Simulation summary

Q: What does PBEsol+DMFT at 600 K give for CrHf3N3 in P4/mmm, No. 123 (double counting: following, bands: pbesol, kelvin: 600)?
A: The smaller of the magnetic-ion shares of the valence and conduction band edge states in DMFT, taken as 0 when no gap exists or a wide band sets it is 0.00 %.